Simulation summary

(Mg, Ge)-codoped w-AlN with Mg on 25% and Ge on 25% of cation sites, zero stress, single Al24Mg12Ge12N48 SQS, monodomain state; DFT-LDA (remark: not checked against measurements); stiffness coefficient C11 328 GPa; stiffness coefficient C12 126 GPa; stiffness coefficient C13 101 GPa; stiffness coefficient C33 319 GPa; stiffness coefficient C44 95 GPa
wurtzite AlN with 8.33% of the anions replaced by As, Al48N44As4 supercell, zero stress, monodomain; DFT (PBEsol) (remark: not checked against measurements); stiffness coefficient C11 332 GPa; stiffness coefficient C12 128 GPa; stiffness coefficient C13 92 GPa; stiffness coefficient C33 340 GPa; stiffness coefficient C44 96 GPa
Te-doped polar orthorhombic HfO2 (Pca2₁) with Te on 3.12% of cation sites, at zero stress, single quasirandom Hf31TeO64 supercell without domain walls, tensor axes: 1 long axis, 3 along P (P = 0 in fluorite); DFT (r2SCAN) (remark: not checked against measurements); stiffness coefficient C11 379 GPa; stiffness coefficient C22 405 GPa; stiffness coefficient C33 399 GPa; stiffness coefficient C23 130 GPa; stiffness coefficient C13 111 GPa; stiffness coefficient C12 146 GPa
wurtzite-structure AlN with 83.3% of its cation sites occupied by Ga, zero stress, single Ga40Al8N48 SQS, monodomain state; DFT-LDA (remark: not checked against measurements); stiffness coefficient C11 370 GPa; stiffness coefficient C12 139 GPa; stiffness coefficient C13 102 GPa; stiffness coefficient C33 408 GPa; stiffness coefficient C44 98 GPa
polar orthorhombic HfO2 (space group Pca2_1) with 3.12% of the cations replaced by Lu and 3.12% by Nb, at zero stress, single quasirandom Hf30LuNbO64 supercell without domain walls, tensor axes: 1 long axis, 3 along P (P = 0 in fluorite); DFT (r2SCAN) (remark: not checked against measurements); stiffness coefficient C11 376 GPa; stiffness coefficient C22 411 GPa; stiffness coefficient C33 404 GPa; stiffness coefficient C23 132 GPa; stiffness coefficient C13 107 GPa; stiffness coefficient C12 143 GPa
wurtzite-structure Al0.67Sc0.33N with 8.33% of its cation sites occupied by Y, (0001) film, +1% biaxial strain, one Al28Sc16Y4N48 SQS, single-domain; DFT-LDA (remark: not checked against measurements); stiffness coefficient C11 274 GPa; stiffness coefficient C12 156 GPa; stiffness coefficient C13 139 GPa; stiffness coefficient C33 154 GPa; stiffness coefficient C44 105 GPa
Pca2_1 HfO2:La with 6.25% La on the cation sublattice and 1.56% compensating plus 3.12% uncompensated V_O on the O sublattice, at zero stress, single quasirandom Hf30La2O61 supercell without domain walls, tensor axes: 1 long axis, 3 along P (P = 0 in fluorite); DFT (r2SCAN) (remark: not checked against measurements); stiffness coefficient C11 340 GPa; stiffness coefficient C22 366 GPa; stiffness coefficient C33 363 GPa; stiffness coefficient C23 122 GPa; stiffness coefficient C13 103 GPa; stiffness coefficient C12 131 GPa
wurtzite Al0.75Sc0.25N carrying Ti on the cation sublattice at 8.33% site occupancy and C on the anion sublattice at 8.33% site occupancy, zero stress, single Al32Sc12Ti4C4N44 SQS, monodomain state; DFT-LDA (remark: not checked against measurements); stiffness coefficient C11 315 GPa; stiffness coefficient C12 164 GPa; stiffness coefficient C13 140 GPa; stiffness coefficient C33 198 GPa; stiffness coefficient C44 106 GPa
w-Zn0.67Mg0.33O with 8.33% Y and 4.17% compensating vacancies on the cation sublattice, zero stress, single Zn26Mg16Y4O48 SQS, monodomain state; DFT (r2SCAN) (remark: not checked against measurements); stiffness coefficient C11 184 GPa; stiffness coefficient C12 107 GPa; stiffness coefficient C13 98 GPa; stiffness coefficient C33 164 GPa; stiffness coefficient C44 41 GPa
wurtzite-structure AlN with 8.33% of its cation sites occupied by Lu, (0001) film, +3% biaxial strain, one Al44Lu4N48 SQS, single-domain; DFT (r2SCAN) (remark: not checked against measurements); stiffness coefficient C11 320 GPa; stiffness coefficient C12 102 GPa; stiffness coefficient C13 109 GPa; stiffness coefficient C33 256 GPa; stiffness coefficient C44 125 GPa
Ba-substituted polar orthorhombic ZrO2 with Ba on 6.25% of cation sites and 3.12% of the O sites vacant to compensate it, at zero stress, single quasirandom Zr30Ba2O62 supercell without domain walls, tensor axes: 1 long axis, 3 along P (P = 0 in fluorite); DFT (r2SCAN) (remark: not checked against measurements); stiffness coefficient C11 313 GPa; stiffness coefficient C22 308 GPa; stiffness coefficient C33 326 GPa; stiffness coefficient C23 101 GPa; stiffness coefficient C13 90 GPa; stiffness coefficient C12 110 GPa
polar orthorhombic (Pca21) ZrO2 with Pb on 9.38% of the cation sites and compensating vacancies on 4.69% of the O sites, stress-free, one quasi-random Zr29Pb3O61 cell, single domain, axis 1 the long one and 3 along the polarization as counted from fluorite; r2SCAN+rVV10 (remark: not checked against measurements); stiffness coefficient C11 300 GPa; stiffness coefficient C22 282 GPa; stiffness coefficient C33 304 GPa; stiffness coefficient C23 92 GPa; stiffness coefficient C13 85 GPa; stiffness coefficient C12 104 GPa
wurtzite AlN with B on 4.17% of the cation sites, (0001) film at -1% biaxial strain, one quasi-random Al46B2N48 cell, single domain; r2SCAN+rVV10 (remark: not checked against measurements); stiffness coefficient C11 436 GPa; stiffness coefficient C12 158 GPa; stiffness coefficient C13 111 GPa; stiffness coefficient C33 421 GPa; stiffness coefficient C44 121 GPa
Y-substituted polar orthorhombic ZrO2 with Y on 6.25% of cation sites and 1.56% of the O sites vacant to compensate it, (001)-oriented film, ε = 0% (biaxial), one Zr30Y2O63 special quasirandom structure, monodomain, x1 along the long cell axis, x3 along P referenced to fluorite; DFT-LDA (remark: not checked against measurements); stiffness coefficient C11 380 GPa; stiffness coefficient C22 382 GPa; stiffness coefficient C33 371 GPa; stiffness coefficient C23 133 GPa; stiffness coefficient C13 131 GPa; stiffness coefficient C12 163 GPa
wurtzite-structure ZnO with 66.7% of its cation sites occupied by Mg, (0001) film, -1% biaxial strain, one Mg32Zn16O48 SQS, single-domain; DFT (r2SCAN) (remark: not checked against measurements); stiffness coefficient C11 210 GPa; stiffness coefficient C12 116 GPa; stiffness coefficient C13 101 GPa; stiffness coefficient C33 192 GPa; stiffness coefficient C44 48 GPa
C-doped polar orthorhombic ZrO2 (Pca2₁) with C on 6.25% of cation sites, at zero stress, single quasirandom Zr30C2O64 supercell without domain walls, tensor axes: 1 long axis, 3 along P (P = 0 in fluorite); DFT (PBEsol) (remark: not checked against measurements); stiffness coefficient C11 327 GPa; stiffness coefficient C22 340 GPa; stiffness coefficient C33 352 GPa; stiffness coefficient C23 121 GPa; stiffness coefficient C13 110 GPa; stiffness coefficient C12 125 GPa
Y-substituted polar orthorhombic Hf0.5Zr0.5O2 with Y on 6.25% of cation sites and 1.56% of the O sites vacant to compensate it, (001)-oriented film, ε = +1% (biaxial), one Hf15Zr15Y2O63 special quasirandom structure, monodomain, x1 along the long cell axis, x3 along P referenced to fluorite; DFT-LDA (remark: not checked against measurements); stiffness coefficient C11 359 GPa; stiffness coefficient C22 381 GPa; stiffness coefficient C33 362 GPa; stiffness coefficient C23 125 GPa; stiffness coefficient C13 118 GPa; stiffness coefficient C12 140 GPa
Ge-doped polar orthorhombic (Pca2_1) Hf0.5Zr0.5O2 with Ge on 3.12% of the cation sites and uncompensated vacancies on 1.56% of the O sites, at zero stress, single quasirandom Zr16Hf15GeO63 supercell without domain walls, tensor axes: 1 long axis, 3 along P (P = 0 in fluorite); hybrid DFT (HSE06) (remark: not checked against measurements); stiffness coefficient C11 347 GPa; stiffness coefficient C22 384 GPa; stiffness coefficient C33 376 GPa; stiffness coefficient C23 120 GPa; stiffness coefficient C13 94 GPa; stiffness coefficient C12 128 GPa
polar orthorhombic (Pca21) ZrO2 with Gd on 6.25% of the cation sites, Ga on 6.25% of the cation sites and compensating vacancies on 3.12% of the O sites, stress-free, one quasi-random Zr28Gd2Ga2O62 cell, single domain, axis 1 the long one and 3 along the polarization as counted from fluorite; r2SCAN+rVV10 (remark: not checked against measurements); stiffness coefficient C11 301 GPa; stiffness coefficient C22 293 GPa; stiffness coefficient C33 365 GPa; stiffness coefficient C23 118 GPa; stiffness coefficient C13 99 GPa; stiffness coefficient C12 124 GPa
wurtzite AlN with In on 8.33% of the cation sites, stress-free, one quasi-random Al44In4N48 cell, single domain; DFT-LDA (remark: not checked against measurements); stiffness coefficient C11 376 GPa; stiffness coefficient C12 140 GPa; stiffness coefficient C13 111 GPa; stiffness coefficient C33 362 GPa; stiffness coefficient C44 107 GPa
polar Pca2₁ phase of HfO2 with 6.25 cat.% Nb and N on 3.12% of anion sites, at zero stress, single quasirandom Hf30Nb2O62N2 supercell without domain walls, tensor axes: 1 long axis, 3 along P (P = 0 in fluorite); DFT (r2SCAN) (remark: not checked against measurements); stiffness coefficient C11 370 GPa; stiffness coefficient C22 413 GPa; stiffness coefficient C33 414 GPa; stiffness coefficient C23 133 GPa; stiffness coefficient C13 105 GPa; stiffness coefficient C12 136 GPa
polar orthorhombic (Pca21) Hf0.5Zr0.5O2 with Ca on 6.25% of the cation sites and W on 6.25% of the cation sites, stress-free, one quasi-random Hf14Zr14Ca2W2O64 cell, single domain, axis 1 the long one and 3 along the polarization as counted from fluorite; r2SCAN+rVV10 (remark: not checked against measurements); stiffness coefficient C11 349 GPa; stiffness coefficient C22 376 GPa; stiffness coefficient C33 366 GPa; stiffness coefficient C23 123 GPa; stiffness coefficient C13 104 GPa; stiffness coefficient C12 134 GPa
polar orthorhombic (Pca21) ZrO2, (111) film at -2% biaxial strain, single domain, axis 1 the long one and 3 along the polarization as counted from fluorite; DFT-LDA (remark: not checked against measurements); stiffness coefficient C11 445 GPa; stiffness coefficient C22 405 GPa; stiffness coefficient C33 363 GPa; stiffness coefficient C23 138 GPa; stiffness coefficient C13 148 GPa; stiffness coefficient C12 196 GPa
wurtzite AlN with In on 25% of the cation sites, with the dopants filling whole columns along c, stress-free, Al36In12N48 cell, single domain; DFT-LDA (remark: not checked against measurements); stiffness coefficient C11 340 GPa; stiffness coefficient C12 137 GPa; stiffness coefficient C13 108 GPa; stiffness coefficient C33 342 GPa; stiffness coefficient C44 92 GPa